Calculated properties

Y2InSi (yttrium indium silicide) (Amm2) / MS1 / mean density of states in a window of roughly ±0.2 eV centred on EF 0.639 states/eV per atom
NbPtSi2 (P4/nmm) / DFT-PBEsol / mean density of states in a window of roughly ±0.2 eV centred on EF 0.501 states/eV per atom / Hill shear modulus 105.6 GPa / Hill Young's modulus EH 266.3 GPa / C11 316.4 GPa / C12 181.1 GPa / C13 106.2 GPa
Ta2WSiC4 (P3m1), -0.8% biaxial strain in the (0001) plane / HSEsol / mean density of states in a window of roughly ±0.2 eV centred on EF 0.341 states/eV per atom / energy relative to the unstrained structure 1.731 meV atom⁻¹ / avg. in-plane stress (+ = tension) -2.886 GPa
intermetallic Al3Ni2 (Immm) / DFT-HSE06 (remark: doubtful: it relaxed to a cell whose proportions differ from the given one's by over 8%) / mean density of states in a window of roughly ±0.2 eV centred on EF 0.278 states/eV per atom
Si2CGe (Fmm2), -2.4% uniaxial strain along [001], other dimensions held / DFT-PBEsol / mean density of states in a window of roughly ±0.2 eV centred on EF 0.061 states/eV per atom / energy relative to the unstrained structure 5.873 meV atom⁻¹ / uniaxial stress σ (positive in tension) -4.869 GPa
intermetallic Y2ScAl6 (P6/mmm), on the lattice of Y2ScGa6 / LDA (VWN) (remark: doubtful) / mean density of states in a window of roughly ±0.2 eV centred on EF 0.548 states/eV per atom
ZrSeTe (C2/m), -0.8% uniaxial strain along [100] / rVV10 / mean density of states in a window of roughly ±0.2 eV centred on EF 0.157 states/eV per atom / energy relative to the unstrained structure 0.194 meV atom⁻¹ / uniaxial stress σ (positive in tension) -0.277 GPa
intermetallic Al3Sc2Au2Zn (P-4m2) / DFT-HSE06 / mean density of states in a window of roughly ±0.2 eV centred on EF 0.302 states/eV per atom